amorphous Co45Fe35Al10B10 / r2SCAN (remark: a learned potential made the glass) / mass per unit volume: 7.497 g/cc / ⟨CN⟩: 12.3 / average bond length d_avg: 2.505 Å / formation energy: -0.0172 eV/atom
amorphous Ta-doped HfO₂ (12 cation % Ta) / r²SCAN with HSE06's shift (remark: a learned potential made the glass) / calculated Tauc optical gap: 5.01 eV / index of refraction (n) for 633 nm light: 2.108
amorphous Si₂₉.₈Al₉.₉O₃₂N₂₈.₃ / r²SCAN+rVV10 (remark: a learned potential made the glass) / mass per unit volume: 2.831 g/cc / elastic modulus (E): 169 GPa / mean number of nearest neighbours around a cation: 4.03 / average bond length d_avg: 1.725 Å / formation energy: -2.04 eV/atom
amorphous Si-Mg-Al-O (cation ratio Si:Mg:Al = 60:32:8) / r²SCAN+rVV10 (remark: a learned potential made the glass) / mass per unit volume: 2.606 g/cc / elastic modulus (E): 83.0 GPa / mean number of nearest neighbours around a cation: 4.25 / average bond length d_avg: 1.786 Å / formation energy: -2.99 eV/atom
amorphous (Al₀.₇₈Y₀.₂₂)₂O₃ / r²SCAN+rVV10 (remark: a learned potential made the glass) / mass per unit volume: 3.611 g/cc / elastic modulus (E): 129 GPa / mean number of nearest neighbours around a cation: 4.88 / average bond length d_avg: 1.941 Å / formation energy: -3.36 eV/atom
amorphous Bi-Ga-Hf-Ti-O (cation ratio Bi:Ga:Hf:Ti = 58:19:18:5) / r²SCAN+rVV10 (remark: a learned potential made the glass) / mass per unit volume: 7.907 g/cc / elastic modulus (E): 62.9 GPa / mean number of nearest neighbours around a cation: 5.22 / average bond length d_avg: 2.172 Å / formation energy: -2.03 eV/atom
amorphous germanium-silicon-selenium-sulfur (8 at.% Ge, 12 at.% Si, 56.8 at.% Se and 23.2 at.% S) / HSE06 (remark: a learned potential made the glass) / calculated bandgap energy with band tails omitted: 2.61 eV
amorphous In57Ga28Sn15 oxide / r²SCAN with HSE06's shift (remark: a learned potential made the glass) / index of refraction (n) for 633 nm light: 2.068
amorphous germanium-selenium (19 at.% Ge and 81 at.% Se) / r²SCAN+rVV10 (remark: a learned potential made the glass) / mass per unit volume: 4.173 g/cc / elastic modulus (E): 12.3 GPa / ⟨CN⟩: 2.38 / average bond length d_avg: 2.375 Å / formation energy: -0.0860 eV/atom
amorphous antimony-phosphorus-tellurium (39 at.% Sb, 11 at.% P and 50 at.% Te) / r²SCAN with HSE06's shift (remark: a learned potential made the glass) / index of refraction (n) for 1550 nm light: 5.082
amorphous Zr₁₄.₁Hf₁₃.₈Al₇.₄O₆₀.₁N₄.₅ / r2SCAN (remark: a learned potential made the glass) / static relative permittivity: 20.5
amorphous Ta-Ti-O (cation ratio Ta:Ti = 58:42) / r²SCAN+rVV10 (remark: a learned potential made the glass) / mass per unit volume: 6.353 g/cc / elastic modulus (E): 96.7 GPa / mean number of nearest neighbours around a cation: 5.62 / average bond length d_avg: 1.942 Å / formation energy: -3.12 eV/atom